Calculated properties

According to r2SCAN+U, K3CoF6 [I4/m] has a volume per atom of 16.2 Å³/atom. According to r2SCAN, orthorhombic Fe5K2S6 [F222, no. 22] has a volume per atom of 22.6 Å³/atom. According to r2SCAN, hexagonal Ta3ScS6 [P6_322, no. 182] has a volume per atom of 18.8 Å³/atom. According to PBE, cubic Ru4ULa3 [I-43m, no. 217] has a volume per atom of 22.1 Å³/atom.